DFT results

DFT (r2SCAN) run on Co2 Y1 Zr2 (I4/mmm, No. 139) finished: electric field gradient Vzz at Co = -0.19 ×10²¹ V/m², Co-site field-gradient asymmetry parameter = 0.00, magnitude of CQ(Co) = 1.92 MHz, highest nuclear quadrupole resonance frequency of cobalt = 0.412 MHz
r²SCAN+rVV10 run on Ce2Ga2IBr (P3m1) finished: nearest-neighbour spacing d(Ga–Ga) = 2.54 Å, NN Ce–Br separation = 3.05 Å, NN Ce–Ga separation = 3.05 Å, NN Ce–I separation = 3.24 Å
DFT (r2SCAN) run on Cu2 La3 Zn1 (P4/mmm, No. 123) finished: electronic DOS at the Fermi energy = 0.85 per eV per atom
r²SCAN+U run on Ba2 Nd1 O6 W1 (C2/m, No. 12) finished: E_form = -3.06 eV/atom
DFT (r2SCAN) run on Re1 Ti1 W1 (Cmcm, No. 63) finished: plasma frequency = 5.54 eV, Fermi velocity vF (rms) = 6.78 ×10⁵ m/s, ρ0 × λ = 11.2 ×10⁻¹⁶ Ω m², plasma frequency along the direction where it is lowest = 4.18 eV, plasma frequency along the direction where it is highest = 6.46 eV, figure of merit ρλ along the optimal transport axis = 8.37 ×10⁻¹⁶ Ω m²
r²SCAN+U+rVV10 run on K2TlCrBr6 (P21/c) finished: absolute local spin moment on Cr including SOC = 2.94 μ_B
DFT (r2SCAN) run on La4In5Ge2 (P2/m) finished: electric field gradient Vzz at Ge = -10.0 ×10²¹ V/m², Ge-site field-gradient asymmetry parameter = 0.30, magnitude of CQ(Ge) = 47.4 MHz, highest nuclear quadrupole resonance frequency of germanium = 7.85 MHz
DFT (r2SCAN) run on ordered Zr0.5Ti0.5As0.5P0.5 (P-6m2, No. 187) finished: average QTAIM charge of Zr = 1.67 e, average QTAIM charge of Ti = 1.49 e, average QTAIM charge of As = -1.39 e, average QTAIM charge of P = -1.77 e
DFT (r2SCAN) run on PtGe (platinum monogermanide) (C2/m, No. 12) finished: average QTAIM charge of Pt = -0.66 e, average QTAIM charge of Ge = 0.66 e
DFT (r2SCAN) run on Ga1 Pt3 Ti1 (C2/c, No. 15) finished: CIELAB lightness = 79, a* value = 1, colour coordinate b* = 1, CIELAB chroma = 2
DFT (r2SCAN) run on Co1 Ni7 Si8 (P-1, No. 2) finished: Co 3d partial density of states at the Fermi level per eV per Co atom = 0.43, Ni 3d partial density of states at the Fermi level per eV per Ni atom = 0.23, Si 3p partial density of states at the Fermi level per eV per Si atom = 0.15
DFT (r2SCAN) run on Ga1 N4 Ta1 Zn2 (Pmn21, No. 31) finished: electron density-of-states effective mass = 0.60 m_e, effective density of states in the conduction band at 300 K = 1.2e+19 per cm³, splitting between the lowest and second-lowest conduction bands = 0.65 eV, hole effective mass = 1.6 m_e, valence-band density-of-states effective mass = 2.9 m_e, hole effective density of states (Nv) at 300 K = 1.3e+20 per cm³
DFT (r2SCAN) run on Ba1 Ca1 Mn1 S3 (Pnma, No. 62) finished: average QTAIM charge of Ba = 1.47 e, average QTAIM charge of Ca = 1.56 e, average QTAIM charge of Mn = 1.12 e, average QTAIM charge of S = -1.38 e
DFT (r2SCAN) run on La3 Sc5 (Cmmm, No. 65) finished: NN La–Sc separation = 3.28 Å, nearest-neighbour spacing d(Sc–Sc) = 3.36 Å
DFT (r2SCAN) run on Mo1 Ti1 Zn6 (P4/mmm, No. 123) finished: interband imaginary permittivity ε″ at 0.5 eV = 22, interband imaginary permittivity ε″ at 0.75 eV = 23, interband imaginary permittivity ε″ at 1 eV = 23, interband imaginary permittivity ε″ at 1.25 eV = 19, interband imaginary permittivity ε″ at 1.5 eV = 20, interband imaginary permittivity ε″ at 2 eV = 13
hybrid DFT (HSE06) run on C5H6N2OS (P21/c, No. 14) finished: calculated Eg^dir = 3.79 eV, calculated band gap with SOC = 3.73 eV
r²SCAN+rVV10 run on Si1 Te4 Y5 (I4/m, No. 87) finished: Y 4d partial density of states at the Fermi level per eV per Y atom = 0.81, Si 3p partial density of states at the Fermi level per eV per Si atom = 0.083, Te 5s partial density of states at the Fermi level per eV per Te atom = 0.005, Te 5p partial density of states at the Fermi level per eV per Te atom = 0.076
r²SCAN+rVV10 run on Cl8 Hg1 Rb3 Tl3 (R-3m, No. 166) finished: mh* (ab plane) = 4.8 m_e, hole effective mass along c = 2.1 m_e
DFT (r2SCAN) run on H2 La2 Se1 Te1 (P-3m1, No. 164) finished: splitting of the top two valence bands = 0.00 eV
DFT (r2SCAN) run on As1 Cu1 Sn1 (P3m1, No. 156) finished: electric field gradient Vzz at As = 7.92 ×10²¹ V/m², As-site field-gradient asymmetry parameter = 0.00, magnitude of CQ(As) = 59.5 MHz, highest nuclear quadrupole resonance frequency of arsenic = 29.8 MHz
DFT (r2SCAN) run on Nb1 Sb1 Ti3 (P-1, No. 2) finished: atomic volume = 18.0 Å^3/atom
DFT (r2SCAN) run on Hf2VGe2 (P4/mbm) finished: ρλ product along the least favorable axis = 39.5 ×10⁻¹⁶ Ω m²
DFT (r2SCAN) run on SrMg(CO3)2 (R-3) finished: Pugh's ratio B/G = 2.34, speed of sound (longitudinal) = 6.47 km/s, vt = 3.37 km/s, mean sound speed = 3.77 km/s, Debye temperature = 498 K, κ_min = 1.4 W/m-K
DFT (r2SCAN) run on Ca1 Fe1 N3 (Pmma, No. 51) finished: Ca 3d partial density of states at the Fermi level per eV per Ca atom = 0.063, Fe 3d partial density of states at the Fermi level per eV per Fe atom = 0.21, N 2p partial density of states at the Fermi level per eV per N atom = 0.22